Calculated properties

β-BaZn2As2 [I4/mmm]
functional: r2SCAN
magnetization M: 0.00 μ_B/atom

Al2FeCs [P4/nmm, No. 129]
functional: PBEsol
volumetric mass density: 3.58 g cm⁻³
DOS(EF): 1.07 per eV per atom

orthorhombic HCN
functional: HSE06
calculated minimum vertical gap between the valence and conduction bands: 8.70 eV

RhAlO3 [P6_3/mmc, No. 194]
functional: HSE06
calculated minimum vertical gap between the valence and conduction bands: 3.87 eV

TlF [P4_2/m, No. 84]
functional: r2SCAN+rVV10
volumetric mass density: 8.92 g cm⁻³
energy above the lowest-energy combination of other phases: 30 meV atom⁻¹
cohesive energy Ec: 3.48 eV per atom
experimental value: TlF (Pbcm): density 8.23 g/cm³ (277 K), cohesive energy 582 kJ/mol, or 3.02 eV per atom (heats of formation)

NiBaSi3 [I4mm, No. 107]
functional: r2SCAN
volumetric mass density: 5.03 g cm⁻³
energy above the lowest-energy combination of other phases: 107 meV atom⁻¹
cohesive energy Ec: 4.50 eV per atom
DOS(EF): 0.36 per eV per atom

Ca2Mg17 [R-3m]
functional: PBEsol
volumetric mass density: 1.75 g cm⁻³
DOS(EF): 0.47 per eV per atom

Nb2CCl2 [R-3m]
functional: r2SCAN+rVV10
energy barrier for interlayer sliding: 1.25 meV/Å²
interlayer sliding barrier (at the harder gap if there are two): 1.25 meV/Å²

monoclinic B2S3 [P21/c]
functional: HSE06
calculated energy gap: 3.14 eV
experimental value: B2S3 (phase not stated): band gap 3.7 eV

InAu2Yb [Fm-3m, No. 225]
functional: r2SCAN
volumetric mass density: 13.52 g cm⁻³
energy above the lowest-energy combination of other phases: 8 meV atom⁻¹
cohesive energy Ec: 3.53 eV per atom
DOS(EF): 0.69 per eV per atom

Sc2InC [P63/mmc]
functional: PBEsol
volume: 18.1 Å3/atom

KGeBrF2 [P21]
functional: HSE06
calculated minimum vertical gap between the valence and conduction bands: 4.76 eV

WSnO4 [Cc, No. 9]
functional: a calculation of effective masses (r2SCAN on HSE06's structure, without spin-orbit coupling)
average hole effective mass (r2SCAN): 0.70 m_0
electron DOS mass: 5.43 m_0
effective electron mass mn* in the direction of lowest mass: 0.80 m_0
energy of the next band above the CBM at the same k-point, relative to the CBM: 0.76 eV
hole DOS mass: 0.82 m_0
hole effective mass in the lightest direction: 0.36 m_0

TaCu3TeSe3 [R3m, No. 160]
functional: HSE06
calculated minimum vertical gap between the valence and conduction bands: 2.78 eV

TiHfSrBaO6 [P4mm, No. 99]
functional: r2SCAN
volume: 13.3 Å3/atom

PbGe3S4 [Pm, No. 6]
functional: HSE06 with spin-orbit coupling
calculated energy gap: 1.03 eV

Ga2CdSiAs4 [I-42m, No. 121]
functional: a calculation of effective masses (r2SCAN on HSE06's structure, without spin-orbit coupling)
energy separation between the VBM and the opposite-spin valence band edge: 0.00 eV
average effective mass of the heavier carrier (r2SCAN): 0.36 m_0

In9Ni2K [P6/mmm, No. 191]
functional: r2SCAN
volumetric mass density: 6.88 g cm⁻³
energy above the lowest-energy combination of other phases: 11 meV atom⁻¹
cohesive energy Ec: 2.84 eV per atom
DOS(EF): 0.30 per eV per atom

HfTiInC [P63mc]
functional: r2SCAN
electron-phonon resistivity at 300 K: 12.6 uOhm cm
experimental value: HfTiInC (P63/mmc): resistivity 27 μΩ cm (300 K)

LaBaTlBr6 [P-6, No. 174]
functional: r2SCAN+rVV10
volumetric mass density: 5.68 g cm⁻³
energy above the lowest-energy combination of other phases: -2 meV atom⁻¹
cohesive energy Ec: 4.07 eV per atom

Sn2Mg2Sr [P4/nmm, No. 129], wavelength: 633, thickness: 10
functional: r2SCAN+rVV10
CIELAB yellow-blue coordinate b*: -9
chroma √(a*² + b*²): 9
flat-surface solar absorptance: 48 %
visible light transmittance of a film 10 nm thick: 21 %
hyperbolic bandwidth: 0.92 eV
633 nm reflectivity contrast between light polarizations: 17 points

KSnTaS5 [P1]
functional: G0W0@r2SCAN, before the exciton
calculated G₀W₀ quasiparticle gap (excitonic effects neglected): 2.60 eV

In5CoLa [P4/mmm, No. 123]
functional: r2SCAN
volume: 23.4 Å3/atom

Ti2BaP2O [P4/mmm, No. 123]
functional: r2SCAN
volume: 19.0 Å3/atom